DFT results

Q: What does r2SCAN+rVV10 give for NaAuTe<sub>2</sub> (space group Cmcm, No. 63)?
A: The crystallographic density D<sub>x</sub> is 5.92 g/cm3 and the E<sub>coh</sub> per atom is 2.88 eV per atom.

Q: What does r2SCAN+rVV10 give for Hg<sub>2</sub>Zn<sub>2</sub>(SO<sub>4</sub>)<sub>3</sub> (space group C2, No. 5)?
A: The crystallographic density D<sub>x</sub> is 5.53 g/cm3, the energy above the lowest-energy combination of other phases is 21 meV per atom and the E<sub>coh</sub> per atom is 3.94 eV per atom.

Q: What does r2SCAN give for NaTaTeS (space group R3m, No. 160)?
A: The crystallographic density D<sub>x</sub> is 7.15 g/cm3, the energy above the lowest-energy combination of other phases is 93 meV per atom and the E<sub>coh</sub> per atom is 4.51 eV per atom.

Task: estimate the PBEsol result for ScMo<sub>2</sub>B<sub>6</sub> (space group R-3m, No. 166).
Answer: crystallographic density D<sub>x</sub> 6.29 g/cm3 and density of states at the Fermi level 0.38 per eV per atom

Task: estimate the r2SCAN+rVV10 result for Tl<sub>3</sub>(HPO<sub>3</sub>)(OH) (space group R3, No. 146).
Answer: crystallographic density D<sub>x</sub> 7.02 g/cm3, energy above the lowest-energy combination of other phases 98 meV per atom and E<sub>coh</sub> per atom 3.93 eV per atom

Task: estimate the r2SCAN result for LiMg4Sb2As (space group R-3m).
Answer: crystallographic density D<sub>x</sub> 3.68 g/cm3, energy above the lowest-energy combination of other phases 39 meV per atom and E<sub>coh</sub> per atom 2.68 eV per atom

Q: What does r2SCAN give for kravtsovite (PdAg<sub>2</sub>S)?
A: The crystallographic density D<sub>x</sub> is 8.47 g/cm3, the energy above the lowest-energy combination of other phases is 38 meV per atom, the E<sub>coh</sub> per atom is 3.39 eV per atom and the density of states at the Fermi level is 0.10 per eV per atom.

Q: What does PBEsol give for NaSrPtH<sub>6</sub> (space group F-43m, No. 216)?
A: The crystallographic density D<sub>x</sub> is 5.10 g/cm3 and the density of states at the Fermi level is 0.13 per eV per atom.

Q: What does r2SCAN give for ordered PtGe<sub>0.5</sub>Si<sub>0.5</sub>Te (space group P2<sub>1</sub>, No. 4)?
A: The crystallographic density D<sub>x</sub> is 10.16 g/cm3, the energy above the lowest-energy combination of other phases is 50 meV per atom and the E<sub>coh</sub> per atom is 4.57 eV per atom.

Q: What does r2SCAN give for LiAg<sub>6</sub>In (space group Fm-3m, No. 225)?
A: The crystallographic density D<sub>x</sub> is 9.12 g/cm3, the energy above the lowest-energy combination of other phases is 17 meV per atom, the E<sub>coh</sub> per atom is 2.74 eV per atom and the density of states at the Fermi level is 0.21 per eV per atom.

Task: estimate the r2SCAN result for Ag<sub>5</sub>Ge (space group R32, No. 155).
Answer: crystallographic density D<sub>x</sub> 9.79 g/cm3, energy above the lowest-energy combination of other phases 90 meV per atom, E<sub>coh</sub> per atom 2.95 eV per atom and density of states at the Fermi level 0.30 per eV per atom

Q: What does r2SCAN give for Ca<sub>4</sub>MgSi<sub>2</sub>N<sub>6</sub> (space group Fddd, No. 70)?
A: The crystallographic density D<sub>x</sub> is 3.08 g/cm3, the energy above the lowest-energy combination of other phases is -6 meV per atom and the E<sub>coh</sub> per atom is 5.03 eV per atom.

Task: estimate the r2SCAN+rVV10 result for Zr<sub>5</sub>Ru (space group P4/mmm, No. 123).
Answer: crystallographic density D<sub>x</sub> 7.33 g/cm3, energy above the lowest-energy combination of other phases 47 meV per atom, E<sub>coh</sub> per atom 6.29 eV per atom and density of states at the Fermi level 0.93 per eV per atom

Task: estimate the r2SCAN result for perovskite sodium magnesium fluoride (space group Pnma, No. 62).
Answer: crystallographic density D<sub>x</sub> 3.12 g/cm3, energy above the lowest-energy combination of other phases -24 meV per atom and E<sub>coh</sub> per atom 4.60 eV per atom
Experiment gives it a density of 3.03 g/cm³ (neighborite, measured specific gravity).

Task: estimate the r2SCAN+U result for manganese metagermanate ilmenite.
Answer: crystallographic density D<sub>x</sub> 5.57 g/cm3 and energy above the lowest-energy combination of other phases -13 meV per atom
In the lab, MnGeO3 (orthopyroxene, Pbca) shows a density of 4.777 g/cm³ (calculated from lattice constants, X-ray diffraction).

Task: estimate the r2SCAN result for LiNpO<sub>4</sub> (space group R-3m, No. 166).
Answer: crystallographic density D<sub>x</sub> 7.61 g/cm3 and E<sub>coh</sub> per atom 5.43 eV per atom

Q: What does r2SCAN give for Re<sub>2</sub>AlSi (space group P2<sub>1</sub>, No. 4)?
A: The crystallographic density D<sub>x</sub> is 12.66 g/cm3, the E<sub>coh</sub> per atom is 6.07 eV per atom and the density of states at the Fermi level is 0.623 per eV per atom.

Q: What does r2SCAN+rVV10 give for LiMgRh (space group F-43m, No. 216)?
A: The crystallographic density D<sub>x</sub> is 4.19 g/cm3, the energy above the lowest-energy combination of other phases is 483 meV per atom, the E<sub>coh</sub> per atom is 2.90 eV per atom and the density of states at the Fermi level is 0.29 per eV per atom.

Q: What does r2SCAN+rVV10 give for La<sub>2</sub>CuAgI (space group P-6m2, No. 187)?
A: The crystallographic density D<sub>x</sub> is 6.60 g/cm3, the energy above the lowest-energy combination of other phases is 51 meV per atom, the E<sub>coh</sub> per atom is 4.07 eV per atom and the density of states at the Fermi level is 0.75 per eV per atom.

Q: What does r2SCAN give for TiNb<sub>2</sub>CN<sub>2</sub> (space group P-3m1, No. 164)?
A: The crystallographic density D<sub>x</sub> is 7.20 g/cm3, the energy above the lowest-energy combination of other phases is 69 meV per atom, the E<sub>coh</sub> per atom is 7.03 eV per atom and the density of states at the Fermi level is 0.41 per eV per atom.

Q: What does r2SCAN+rVV10 give for KAgTe (space group P4/nmm, No. 129)?
A: The crystallographic density D<sub>x</sub> is 5.11 g/cm3, the energy above the lowest-energy combination of other phases is 15 meV per atom and the E<sub>coh</sub> per atom is 2.93 eV per atom.

Q: What does r2SCAN+rVV10 give for thallium antimony sulfide (TlSbS<sub>2</sub>) (space group Cm, No. 8)?
A: The crystallographic density D<sub>x</sub> is 6.36 g/cm3, the energy above the lowest-energy combination of other phases is 44 meV per atom and the E<sub>coh</sub> per atom is 3.20 eV per atom.
Experiment gives TlSbS2 (weissbergite, P-1) a density of 6.1 g/cm³ (X-ray).

Task: estimate the r2SCAN+rVV10 result for KAuTe (space group Pmma, No. 51).
Answer: crystallographic density D<sub>x</sub> 6.13 g/cm3, energy above the lowest-energy combination of other phases 13 meV per atom and E<sub>coh</sub> per atom 3.13 eV per atom

Task: estimate the r2SCAN result for Mg<sub>2</sub>CdF<sub>6</sub> (space group P-31m, No. 162).
Answer: crystallographic density D<sub>x</sub> 4.16 g/cm3, energy above the lowest-energy combination of other phases 27 meV per atom and E<sub>coh</sub> per atom 4.45 eV per atom